Relaxed structures from a DFT study of Al on Ge's site at the 90° Shockley partial in Ge (Fd-3m)

They can include metastable forms and reference structures, such as a clean host or a free molecule. Learned potentials proposed many of the starting structures, and made any amorphous part.

The defect in the dipole's cell (AlGe575), relaxed in r2SCAN:
576
Lattice="19.6666 -19.7399 -0.006 21.9507 19.7399 -0.0039 0 0 16.0607" pbc="T T T"
Ge 24.103 -13.556 0.04
Ge 19.494 -12.735 0.038
Ge 26.371 -12.688 0.028
Ge 12.454 -10.282 0.036
Ge 19.462 -10.272 -0.007
Ge 14.792 -9.448 -0.001
Ge 32.073 6.047 0.048
Ge 27.413 9.464 -0.005
Ge 22.747 10.284 -0.006
Ge 29.753 10.294 0.033
Ge 15.836 12.699 0.031
Ge 22.712 12.748 0.04
Ge 18.103 13.57 0.042
Ge 25.023 13.569 0.049
Ge 21.934 -16.853 0.103
Ge 17.285 -16.019 0.095
Ge 17.182 -13.556 0.05
Ge 7.799 -6.943 0.056
Ge 10.131 -6.039 0.051
Ge 10.119 -3.517 0.072
Ge 33.175 -3.028 0.101
Ge 5.275 -2.868 0.117
Ge 36.928 2.879 0.111
Ge 9.039 3.029 0.117
Ge 32.079 3.524 0.071
Ge 4.539 3.729 0.102
Ge 34.405 6.953 0.052
Ge 18 16.025 0.101
Ge 24.918 16.032 0.096
Ge 20.271 16.867 0.105
Ge 39.621 -0.41 0.197
Ge 2.583 0.424 0.205
Ge 4.937 -0.407 0.271
Ge 37.265 0.417 0.268
Ge 32.73 -0.652 0.523
Ge 9.485 0.651 0.55
Ge 30.406 -0.609 1.489
Ge 11.861 0.667 1.491
Ge 29.91 -2.995 1.843
Ge 16.447 -0.414 1.761
Ge 23.395 -0.4 1.812
Ge 18.807 0.413 1.822
Ge 25.753 0.408 1.778
Ge 29.775 -10.224 1.934
Ge 32.086 -7.088 1.93
Ge 25.235 -6.98 1.938
Ge 20.663 -6.161 1.939
Ge 27.535 -6.169 1.914
Ge 20.777 -3.697 1.896
Ge 27.6 -3.727 1.879
Ge 13.73 -3.628 1.898
Ge 16.132 -2.863 1.89
Ge 23.108 -2.855 1.886
Ge 19.103 2.867 1.886
Ge 26.092 2.862 1.892
Ge 12.307 3.048 1.862
Ge 28.499 3.644 1.919
Ge 21.436 3.707 1.896
Ge 14.62 3.753 1.875
Ge 28.543 6.126 1.95
Ge 14.68 6.193 1.918
Ge 21.547 6.171 1.941
Ge 16.981 6.997 1.939
Ge 10.12 7.102 1.935
Ge 12.433 10.237 1.94
Ge 22.955 -12.729 2.04
Ge 15.969 -10.27 2.011
Ge 22.918 -10.271 1.993
Ge 18.298 -9.453 1.995
Ge 11.288 -9.419 2.044
Ge 25.209 -9.428 1.979
Ge 18.334 -6.986 1.951
Ge 11.303 -6.91 2.045
Ge 34.359 -6.245 2.038
Ge 13.662 -6.113 1.958
Ge 7.849 6.257 2.047
Ge 30.903 6.924 2.043
Ge 23.877 6.996 1.951
Ge 17.001 9.444 1.983
Ge 30.92 9.432 2.04
Ge 23.91 9.463 1.996
Ge 19.292 10.286 1.995
Ge 26.238 10.283 2.009
Ge 19.252 12.744 2.044
Ge 18.476 -16.845 2.111
Ge 20.769 -16.017 2.101
Ge 13.666 -13.587 2.069
Ge 20.66 -13.559 2.052
Ge 15.991 -12.745 2.051
Ge 6.587 -6.144 2.07
Ge 34.297 -3.815 2.103
Ge 6.506 -3.669 2.11
Ge 36.518 -2.881 2.112
Ge 8.826 -2.767 2.12
Ge 33.369 2.771 2.121
Ge 5.686 2.897 2.121
Ge 35.689 3.675 2.102
Ge 7.909 3.825 2.112
Ge 26.212 12.757 2.051
Ge 21.546 13.572 2.054
Ge 21.435 16.031 2.104
Ge 23.728 16.859 2.112
Ge 1.468 -0.415 2.206
Ge 40.737 0.429 2.198
Ge 36.149 -0.428 2.3
Ge 6.048 0.444 2.302
Ge 8.428 -0.325 2.487
Ge 33.762 0.32 2.483
Al 29.308 0.339 3.549
Ge 12.928 -0.312 3.573
Ge 26.915 -0.418 3.742
Ge 15.326 0.424 3.744
Ge 19.93 -0.416 3.836
Ge 22.283 0.425 3.834
Ge 28.629 -9.44 3.943
Ge 28.631 -7.021 3.925
Ge 30.945 -6.312 3.923
Ge 24.112 -6.146 3.939
Ge 30.94 -3.911 3.879
Ge 17.285 -3.695 3.904
Ge 24.223 -3.689 3.896
Ge 19.643 -2.872 3.9
Ge 12.559 -2.761 3.897
Ge 26.527 -2.846 3.872
Ge 29.676 2.771 3.916
Ge 15.671 2.871 3.874
Ge 22.573 2.882 3.899
Ge 17.99 3.695 3.896
Ge 24.935 3.702 3.9
Ge 11.258 3.932 3.895
Ge 18.094 6.156 3.942
Ge 11.262 6.333 3.931
Ge 13.578 7.035 3.93
Ge 13.579 9.454 3.949
Ge 26.371 -12.688 4.043
Ge 19.461 -10.273 4.008
Ge 26.339 -10.253 3.991
Ge 14.796 -9.441 4.014
Ge 21.771 -9.446 3.995
Ge 14.827 -6.959 3.971
Ge 21.804 -6.985 3.952
Ge 17.179 -6.161 3.953
Ge 25.034 6.171 3.953
Ge 20.405 6.994 3.952
Ge 27.387 6.974 3.967
Ge 20.436 9.457 3.998
Ge 27.414 9.458 4.012
Ge 15.87 10.265 3.995
Ge 22.747 10.284 4.009
Ge 29.754 10.292 4.048
Ge 15.835 12.7 4.047
Ge 21.934 -16.853 4.118
Ge 17.284 -16.019 4.11
Ge 17.181 -13.557 4.065
Ge 24.103 -13.556 4.055
Ge 19.493 -12.736 4.053
Ge 12.46 -10.272 4.05
Ge 7.799 -6.944 4.072
Ge 10.131 -6.04 4.066
Ge 10.119 -3.518 4.088
Ge 33.162 -3.015 4.118
Ge 5.275 -2.868 4.132
Ge 36.927 2.88 4.124
Ge 9.039 3.029 4.132
Ge 32.079 3.559 4.079
Ge 4.539 3.729 4.118
Ge 32.089 6.067 4.061
Ge 34.413 6.969 4.066
Ge 22.712 12.748 4.055
Ge 18.102 13.571 4.058
Ge 25.023 13.569 4.064
Ge 17.998 16.027 4.115
Ge 24.918 16.032 4.111
Ge 20.27 16.867 4.121
Ge 39.622 -0.41 4.213
Ge 2.583 0.424 4.22
Ge 4.937 -0.407 4.286
Ge 37.268 0.419 4.281
Ge 32.687 -0.646 4.563
Ge 9.485 0.651 4.565
Ge 30.294 -0.678 5.5
Ge 11.861 0.666 5.506
Ge 16.447 -0.413 5.776
Ge 23.402 -0.399 5.841
Ge 18.807 0.413 5.837
Ge 25.76 0.409 5.751
Ge 29.775 -10.224 5.948
Ge 32.085 -7.086 5.943
Ge 27.529 -6.178 5.928
Ge 20.779 -3.696 5.912
Ge 27.593 -3.739 5.88
Ge 13.73 -3.628 5.913
Ge 29.912 -3.046 5.887
Ge 16.132 -2.863 5.905
Ge 23.11 -2.854 5.898
Ge 19.103 2.866 5.901
Ge 26.089 2.864 5.899
Ge 12.307 3.048 5.877
Ge 21.436 3.707 5.909
Ge 28.491 3.657 5.897
Ge 14.62 3.753 5.89
Ge 14.68 6.193 5.933
Ge 15.97 -10.268 6.026
Ge 22.916 -10.273 6.008
Ge 18.299 -9.452 6.011
Ge 25.207 -9.432 5.994
Ge 18.335 -6.985 5.966
Ge 25.23 -6.986 5.952
Ge 20.664 -6.16 5.955
Ge 13.662 -6.113 5.974
Ge 28.542 6.133 5.98
Ge 21.547 6.171 5.955
Ge 16.981 6.997 5.954
Ge 23.877 6.996 5.964
Ge 10.12 7.102 5.95
Ge 17.001 9.443 5.998
Ge 23.91 9.463 6.011
Ge 12.433 10.239 5.954
Ge 19.292 10.286 6.01
Ge 26.238 10.283 6.024
Ge 18.476 -16.846 6.126
Ge 20.769 -16.018 6.116
Ge 13.669 -13.582 6.082
Ge 20.66 -13.559 6.067
Ge 15.994 -12.743 6.067
Ge 22.954 -12.731 6.056
Ge 11.288 -9.419 6.059
Ge 11.303 -6.91 6.062
Ge 34.358 -6.242 6.053
Ge 6.587 -6.144 6.085
Ge 34.291 -3.81 6.113
Ge 6.506 -3.669 6.125
Ge 36.514 -2.88 6.127
Ge 8.826 -2.767 6.135
Ge 33.374 2.787 6.12
Ge 5.686 2.897 6.136
Ge 35.695 3.681 6.117
Ge 7.91 3.825 6.127
Ge 7.849 6.257 6.062
Ge 30.904 6.926 6.055
Ge 30.92 9.434 6.058
Ge 19.252 12.744 6.058
Ge 26.212 12.756 6.066
Ge 21.546 13.572 6.069
Ge 21.435 16.031 6.119
Ge 23.728 16.86 6.127
Ge 1.468 -0.415 6.222
Ge 40.738 0.429 6.214
Ge 36.153 -0.425 6.312
Ge 6.048 0.444 6.317
Ge 8.428 -0.325 6.502
Ge 33.77 0.34 6.478
Ge 12.928 -0.312 7.588
Ge 29.29 0.306 7.583
Ge 26.882 -0.408 7.747
Ge 15.326 0.424 7.759
Ge 22.276 0.427 7.849
Ge 28.63 -7.024 7.939
Ge 30.949 -6.332 7.947
Ge 30.95 -3.935 7.913
Ge 17.283 -3.697 7.92
Ge 24.225 -3.682 7.909
Ge 19.642 -2.873 7.915
Ge 26.543 -2.857 7.882
Ge 12.559 -2.761 7.912
Ge 19.925 -0.417 7.853
Ge 29.644 2.765 7.899
Ge 15.671 2.87 7.889
Ge 22.571 2.883 7.914
Ge 17.99 3.695 7.911
Ge 24.934 3.703 7.908
Ge 11.258 3.932 7.91
Ge 11.262 6.333 7.946
Ge 13.578 7.035 7.944
Ge 19.462 -10.272 8.024
Ge 26.338 -10.254 8.007
Ge 14.793 -9.447 8.029
Ge 21.773 -9.444 8.01
Ge 28.629 -9.443 7.958
Ge 14.824 -6.963 7.986
Ge 21.807 -6.982 7.967
Ge 17.177 -6.164 7.969
Ge 24.117 -6.143 7.954
Ge 18.095 6.155 7.957
Ge 25.034 6.173 7.967
Ge 20.405 6.994 7.967
Ge 27.383 6.984 7.985
Ge 13.579 9.454 7.963
Ge 20.436 9.457 8.012
Ge 27.412 9.465 8.031
Ge 15.87 10.266 8.009
Ge 22.747 10.284 8.024
Ge 21.934 -16.853 8.133
Ge 17.286 -16.018 8.125
Ge 17.183 -13.556 8.08
Ge 24.103 -13.557 8.07
Ge 19.495 -12.735 8.069
Ge 26.371 -12.689 8.058
Ge 12.454 -10.281 8.066
Ge 7.799 -6.943 8.088
Ge 10.131 -6.039 8.082
Ge 10.119 -3.517 8.103
Ge 33.164 -3.015 8.135
Ge 5.275 -2.868 8.147
Ge 36.929 2.881 8.138
Ge 9.039 3.029 8.147
Ge 32.083 3.526 8.094
Ge 4.539 3.729 8.133
Ge 32.074 6.05 8.075
Ge 34.406 6.954 8.081
Ge 29.753 10.294 8.064
Ge 15.835 12.701 8.06
Ge 22.712 12.748 8.07
Ge 18.103 13.571 8.072
Ge 25.024 13.569 8.079
Ge 17.998 16.026 8.128
Ge 24.918 16.032 8.126
Ge 20.27 16.867 8.135
Ge 39.623 -0.41 8.229
Ge 2.584 0.424 8.235
Ge 4.938 -0.407 8.301
Ge 37.269 0.42 8.295
Ge 32.716 -0.634 8.563
Ge 9.484 0.651 8.58
Ge 30.342 -0.652 9.523
Ge 11.86 0.667 9.521
Ge 16.446 -0.414 9.793
Ge 23.401 -0.4 9.85
Ge 25.762 0.422 9.781
Ge 27.531 -6.18 9.943
Ge 20.778 -3.696 9.927
Ge 27.59 -3.739 9.901
Ge 13.729 -3.629 9.928
Ge 29.905 -3.037 9.891
Ge 16.132 -2.864 9.921
Ge 23.111 -2.855 9.913
Ge 18.806 0.413 9.854
Ge 19.102 2.867 9.916
Ge 26.078 2.873 9.916
Ge 12.307 3.048 9.892
Ge 28.482 3.637 9.918
Ge 21.435 3.708 9.925
Ge 14.62 3.753 9.904
Ge 14.68 6.193 9.947
Ge 15.969 -10.27 10.041
Ge 22.917 -10.272 10.023
Ge 29.775 -10.225 9.964
Ge 18.299 -9.453 10.026
Ge 25.208 -9.431 10.01
Ge 32.09 -7.096 9.964
Ge 18.335 -6.986 9.981
Ge 25.231 -6.984 9.967
Ge 20.664 -6.16 9.97
Ge 13.662 -6.114 9.989
Ge 28.544 6.124 9.985
Ge 21.546 6.172 9.971
Ge 16.981 6.996 9.969
Ge 23.876 6.996 9.979
Ge 10.12 7.101 9.966
Ge 17.001 9.443 10.012
Ge 23.909 9.464 10.027
Ge 12.435 10.231 9.972
Ge 19.292 10.286 10.024
Ge 26.237 10.286 10.042
Ge 18.477 -16.845 10.141
Ge 20.77 -16.018 10.132
Ge 13.667 -13.585 10.098
Ge 20.661 -13.559 10.083
Ge 15.993 -12.744 10.082
Ge 22.955 -12.73 10.071
Ge 11.287 -9.421 10.074
Ge 11.303 -6.911 10.076
Ge 34.359 -6.244 10.067
Ge 6.587 -6.143 10.101
Ge 34.295 -3.81 10.129
Ge 6.506 -3.668 10.141
Ge 36.519 -2.883 10.142
Ge 33.378 2.777 10.142
Ge 35.697 3.679 10.132
Ge 7.91 3.825 10.143
Ge 7.849 6.257 10.078
Ge 30.904 6.921 10.071
Ge 30.919 9.431 10.072
Ge 19.252 12.744 10.073
Ge 26.211 12.759 10.083
Ge 21.546 13.572 10.084
Ge 21.436 16.031 10.133
Ge 23.728 16.86 10.142
Ge 8.825 -2.767 10.15
Ge 1.469 -0.415 10.237
Ge 40.739 0.429 10.228
Ge 5.687 2.897 10.151
Ge 36.157 -0.43 10.327
Ge 6.049 0.445 10.332
Ge 8.429 -0.324 10.518
Ge 33.774 0.332 10.503
Ge 12.926 -0.312 11.603
Ge 29.279 0.322 11.596
Ge 26.878 -0.41 11.769
Ge 15.323 0.425 11.774
Ge 30.95 -3.922 11.923
Ge 17.283 -3.697 11.935
Ge 24.223 -3.681 11.926
Ge 19.643 -2.872 11.93
Ge 26.542 -2.858 11.902
Ge 12.558 -2.762 11.927
Ge 19.929 -0.416 11.867
Ge 22.283 0.427 11.866
Ge 29.644 2.773 11.924
Ge 15.671 2.871 11.904
Ge 22.569 2.884 11.93
Ge 17.989 3.696 11.927
Ge 24.93 3.706 11.931
Ge 11.258 3.932 11.925
Ge 19.462 -10.272 12.039
Ge 26.339 -10.253 12.022
Ge 14.792 -9.448 12.044
Ge 21.773 -9.444 12.025
Ge 28.63 -9.442 11.974
Ge 14.824 -6.963 12.001
Ge 21.807 -6.981 11.983
Ge 28.631 -7.023 11.956
Ge 30.948 -6.323 11.956
Ge 17.177 -6.164 11.984
Ge 24.117 -6.143 11.97
Ge 18.094 6.156 11.972
Ge 25.032 6.174 11.983
Ge 11.262 6.333 11.962
Ge 13.579 7.032 11.961
Ge 20.404 6.995 11.982
Ge 27.385 6.974 11.998
Ge 13.581 9.45 11.981
Ge 20.435 9.458 12.028
Ge 27.414 9.459 12.043
Ge 15.871 10.263 12.023
Ge 22.747 10.283 12.039
Ge 21.934 -16.853 12.148
Ge 17.286 -16.019 12.14
Ge 17.182 -13.556 12.095
Ge 24.104 -13.556 12.085
Ge 19.495 -12.735 12.084
Ge 26.371 -12.688 12.073
Ge 12.453 -10.282 12.081
Ge 7.799 -6.944 12.102
Ge 10.13 -6.04 12.096
Ge 10.119 -3.518 12.118
Ge 32.086 3.525 12.113
Ge 4.539 3.729 12.148
Ge 32.074 6.049 12.092
Ge 34.406 6.954 12.097
Ge 29.753 10.292 12.079
Ge 15.837 12.698 12.074
Ge 22.712 12.748 12.085
Ge 18.104 13.569 12.087
Ge 25.023 13.572 12.095
Ge 18.001 16.025 12.144
Ge 24.917 16.034 12.141
Ge 20.272 16.867 12.15
Ge 33.169 -3.018 12.152
Ge 5.275 -2.867 12.162
Ge 39.624 -0.41 12.242
Ge 36.929 2.88 12.155
Ge 9.039 3.029 12.162
Ge 4.938 -0.407 12.317
Ge 2.584 0.424 12.251
Ge 37.27 0.419 12.31
Ge 32.719 -0.638 12.582
Ge 9.485 0.651 12.596
Ge 30.34 -0.651 13.523
Ge 11.861 0.667 13.536
Ge 16.444 -0.414 13.805
Ge 25.769 0.423 13.81
Ge 20.778 -3.696 13.942
Ge 27.592 -3.737 13.921
Ge 13.729 -3.629 13.943
Ge 29.907 -3.035 13.906
Ge 16.131 -2.863 13.935
Ge 23.111 -2.854 13.931
Ge 23.405 -0.4 13.868
Ge 18.803 0.414 13.866
Ge 19.102 2.867 13.931
Ge 26.079 2.874 13.934
Ge 12.307 3.048 13.908
Ge 28.481 3.639 13.946
Ge 21.435 3.708 13.942
Ge 14.621 3.753 13.921
Ge 22.917 -10.272 14.038
Ge 29.776 -10.224 13.98
Ge 18.299 -9.453 14.041
Ge 25.208 -9.43 14.025
Ge 32.089 -7.092 13.975
Ge 18.335 -6.986 13.997
Ge 25.231 -6.983 13.984
Ge 20.665 -6.16 13.985
Ge 27.532 -6.178 13.959
Ge 13.661 -6.114 14.004
Ge 28.544 6.125 14.003
Ge 14.68 6.192 13.964
Ge 21.546 6.172 13.986
Ge 16.981 6.997 13.985
Ge 23.876 6.996 13.997
Ge 10.121 7.102 13.981
Ge 17.001 9.444 14.028
Ge 23.909 9.464 14.042
Ge 12.435 10.234 13.985
Ge 19.292 10.286 14.04
Ge 20.769 -16.018 14.147
Ge 13.667 -13.585 14.115
Ge 20.66 -13.559 14.098
Ge 15.992 -12.744 14.097
Ge 22.954 -12.73 14.086
Ge 15.969 -10.27 14.057
Ge 11.287 -9.421 14.09
Ge 11.303 -6.912 14.091
Ge 34.362 -6.25 14.08
Ge 6.587 -6.143 14.115
Ge 34.3 -3.82 14.144
Ge 35.697 3.678 14.149
Ge 7.849 6.257 14.093
Ge 30.903 6.921 14.089
Ge 30.919 9.431 14.087
Ge 26.237 10.285 14.053
Ge 19.252 12.744 14.09
Ge 26.211 12.758 14.095
Ge 21.546 13.572 14.099
Ge 21.436 16.031 14.15
Ge 18.476 -16.846 14.157
Ge 6.506 -3.668 14.156
Ge 36.52 -2.885 14.157
Ge 8.825 -2.767 14.166
Ge 40.737 0.429 14.244
Ge 33.377 2.777 14.164
Ge 5.687 2.897 14.167
Ge 7.91 3.826 14.158
Ge 23.728 16.86 14.158
Ge 1.468 -0.415 14.252
Ge 36.159 -0.431 14.34
Ge 6.049 0.445 14.348
Ge 8.428 -0.324 14.533
Ge 33.781 0.333 14.518
Ge 12.928 -0.312 15.618
Ge 29.3 0.303 15.613
Ge 26.889 -0.408 15.798
Ge 15.326 0.424 15.79
Ge 30.951 -3.923 15.94
Ge 17.282 -3.697 15.949
Ge 24.225 -3.681 15.943
Ge 19.641 -2.873 15.945
Ge 26.543 -2.855 15.921
Ge 12.558 -2.761 15.943
Ge 19.922 -0.417 15.878
Ge 22.272 0.428 15.876
Ge 29.641 2.763 15.947
Ge 15.671 2.87 15.92
Ge 22.572 2.883 15.946
Ge 17.99 3.695 15.942
Ge 11.258 3.932 15.94
Ge 26.339 -10.253 16.037
Ge 21.773 -9.444 16.04
Ge 28.629 -9.44 15.989
Ge 14.824 -6.963 16.016
Ge 21.807 -6.981 15.998
Ge 28.632 -7.021 15.972
Ge 30.949 -6.322 15.969
Ge 17.177 -6.164 15.998
Ge 24.117 -6.142 15.986
Ge 24.936 3.702 15.955
Ge 18.094 6.156 15.988
Ge 25.034 6.172 15.999
Ge 11.262 6.333 15.977
Ge 13.578 7.035 15.976
Ge 20.405 6.994 15.998
Ge 27.384 6.981 16.013
Ge 13.579 9.454 15.996
Ge 20.436 9.457 16.043
Ge 15.87 10.265 16.04
